DFT results

| Compound | Space group | Case | experiment | Theory | Remark | Result |
|---|---|---|---|---|---|---|
| TaTc(221) | Pm-3m, #221 | - | - | r2SCAN meta-GGA | - | WF 4.1 eV |
| Ruddlesden–Popper NaNdTiO4 | P-421m, #113 | - | - | r2SCAN meta-GGA | - | volume per atom 13 Å³ per atom |
| CaGa4 | I4/mmm, #139 | - | - | r2SCAN meta-GGA | - | formation energy per atom -0.4 eV atom⁻¹ |
| SrIn2Se4 | Fddd, #70 | - | - | r²SCAN+rVV10 | - | net magnetization 0.0 μB per atom |
| CdC4HO4N3·2H2O(001) | P21/c, #14 | - | - | r²SCAN+rVV10 | - | surface energy σ 0.4 J/m² |
| Bi2MgTe4(0001) | R-3m, #166 | - | - | r²SCAN+rVV10 | - | IP 5.4 eV |
| Pd4Ag3 | Immm | - | - | r2SCAN meta-GGA | +1.08 eV on another face | r²SCAN adsorption energy difference ΔE_H* − ΔE_S* 0.65 eV |
| CsDyHgTe3 | Cmcm, #63 | - | - | HSE06+D3 | - | formation energy per atom -1.2 eV atom⁻¹ |
| In4Sn3O12 | P-1, #2 | I interstitial | - | a hydrogen-like model (on r²SCAN's band mass) | a hydrogen-like estimate | donor level below the CBM 0.01 eV |
| Sr2NiCu | P63/mmc, #194 | - | - | r²SCAN+rVV10 | - | volume per atom 29 Å³ per atom |
| Ba24W7MoO48 | Fm-3m, #225 | - | - | HSE06 hybrid DFT | - | theoretical bandgap energy 3.9 eV |
| SiCH4Br | Pbca, #61 | - | - | HSE06 hybrid DFT | - | theoretical E_g (direct) 6.19 eV; theoretical electronic band gap E_g with SOC included 6.13 eV; D_calc 1.64 g/cm3; energy relative to competing phases 88 meV per atom |
| Ba3Ir2O9 | R-3c, #167 | - | - | r2SCAN meta-GGA | - | D_calc 7.65 g/cm3; energy relative to competing phases -27 meV per atom; cohesive energy of the solid 5.19 eV atom⁻¹ |
| CuInSnS3 | Cmc21 | - | - | HSE06+D3 | - | volume per atom 21 Å³ per atom |
| Th2PdSi3(012) | Fmmm, #69 | - | - | r²SCAN+rVV10 | - | surface energy σ 1.5 J/m² |
| ZrAgZn(001) | P4/nmm, #129 | - | - | r2SCAN meta-GGA | - | WF 3.6 eV |
| RbBaMn4As4 | P4/mmm | - | - | r2SCAN meta-GGA | - | D_calc 5.12 g/cm3; energy relative to competing phases 6 meV per atom; cohesive energy of the solid 3.51 eV atom⁻¹; DOS at E_F 0.50 per eV per atom |
| Tm4Ni3Ga | Pmm2, #25 | - | - | r2SCAN meta-GGA | - | formation energy per atom -0.5 eV atom⁻¹ |
| AgHg2InSe4 | Cm, #8 | - | - | r²SCAN+rVV10 | - | incompressibility 45 GPa |
| Ba3Zn2In3 | Cmcm, #63 | - | - | r²SCAN+rVV10 | - | formation energy per atom -0.5 eV atom⁻¹ |
| BaGdCl5 | C2/c, #15 | U: 5, valence: 3 | - | r²SCAN+U, with Gd³⁺ and U = 5 eV | - | highest filled 4f level in r2SCAN+U -6.5 eV; r2SCAN+U energy of the lowest unoccupied 4f state 5.5 eV |
| Cu8MnV7O32 | Cm, #8 | - | - | r²SCAN+U+rVV10 | - | volume per atom 11 Å³ per atom |
| Y4Ag3In | R-3m, #166 | - | - | r2SCAN meta-GGA | - | volume per atom 25 Å³ per atom |
| Sr2NbO4 | I4/mmm, #139 | - | - | r2SCAN meta-GGA | - | degree of elongation of the equilibrium particle shape 1.04; ECS flatness 1; surface energy weighted by Wulff facet area fractions 0.90 J/m²; formation energy ΔE_f for a 5 nm crystallite -2.935 eV atom⁻¹ |
| Hg2CdZnS4 | I-4 | - | - | HSE06+D3 | - | net magnetization 0.0 μB per atom |
| Co2Ir(20-1) | Cm, #8 | - | - | r2SCAN meta-GGA | - | surface energy σ 2.2 J/m² |
| MnPd2(210) | Pnma, #62 | - | - | r2SCAN meta-GGA | - | surface energy σ 1.5 J/m² |
| In2O3 | Pnma, #62 | - | In2O3 (Ia-3): cohesive energy = 4.49 eV per atom; In2O3 (bcc, Ia-3): density = 7.18 g/cm³ | r²SCAN+rVV10 | - | D_calc 7.93 g/cm3; energy relative to competing phases 204 meV per atom; cohesive energy of the solid 4.47 eV atom⁻¹ |
| Ni2Zn5 | P4/mbm, #127 | - | - | r2SCAN meta-GGA | - | volume per atom 13 Å³ per atom |
| CoAl5 | I4/mcm, #140 | - | - | GGA-PBEsol | - | D_calc 3.52 g/cm3; energy relative to competing phases 41 meV per atom; DOS at E_F 0.30 per eV per atom |
| YCuTe2 | I-42d | - | - | r²SCAN+rVV10 | - | net magnetization 0.0 μB per atom |
| CaTi(BO3)2 | R-3 | - | - | r2SCAN meta-GGA | - | volume per atom 10 Å³ per atom |